According to r2SCAN+rVV10, amorphous Hf52Al48 oxide (remark: a learned potential made the glass) has a ρ of 7.002 g/cc, an elastic modulus of 158 GPa, an average cation coordination number of 5.61, a mean bond length of 1.989 Å and a ΔE<sub>f</sub> of -3.51 eV per atom.
According to r2SCAN+rVV10, a-Hf-Al-La-O (cation ratio Hf:Al:La = 39:33:28) (remark: a learned potential made the glass) has a ρ of 6.697 g/cc, an elastic modulus of 109 GPa, an average cation coordination number of 5.81, a mean bond length of 2.152 Å and a ΔE<sub>f</sub> of -3.59 eV per atom.
At the r2SCAN+rVV10 level, a-Al-Zr-Hf-O (cation ratio Al:Zr:Hf = 58:35:7) (remark: a learned potential made the glass) shows a ρ of 4.726 g/cc, an elastic modulus of 148 GPa, an average cation coordination number of 5.50, a mean bond length of 1.974 Å and a ΔE<sub>f</sub> of -3.42 eV per atom.
At the r2SCAN+rVV10 level, amorphous Zr69Mg31 oxide (remark: a learned potential made the glass) shows a ρ of 4.973 g/cc, an elastic modulus of 141 GPa, an average cation coordination number of 6.00, a mean bond length of 2.107 Å and a ΔE<sub>f</sub> of -3.49 eV per atom.
According to r²SCAN, iron-niobium-boron amorphous alloy (76 at.% Fe, 7 at.% Nb and 17 at.% B) (remark: a learned potential made the glass) has a ρ of 7.522 g/cc, an average atomic coordination of 12.3, a mean bond length of 2.527 Å and a ΔE<sub>f</sub> of 0.0419 eV per atom.
According to r2SCAN+rVV10, amorphous germanium-antimony-tellurium (24 at.% Ge, 40 at.% Sb and 36 at.% Te) (remark: a learned potential made the glass) has a ρ of 5.853 g/cc, an elastic modulus of 30.0 GPa, an average atomic coordination of 3.02, a mean bond length of 2.801 Å and a ΔE<sub>f</sub> of 0.0777 eV per atom.
At the r2SCAN+rVV10 level, amorphous Mg-doped SiO<sub>2</sub> (22 cation % Mg) (remark: a learned potential made the glass) shows a ρ of 2.310 g/cc, an elastic modulus of 64.6 GPa, an average cation coordination number of 4.10, a mean bond length of 1.716 Å and a ΔE<sub>f</sub> of -2.94 eV per atom.
According to r2SCAN+rVV10, amorphous Sn44Si29In27 oxide (remark: a learned potential made the glass) has a ρ of 5.378 g/cc, an elastic modulus of 97.1 GPa, an average cation coordination number of 5.25, a mean bond length of 1.993 Å and a ΔE<sub>f</sub> of -2.09 eV per atom.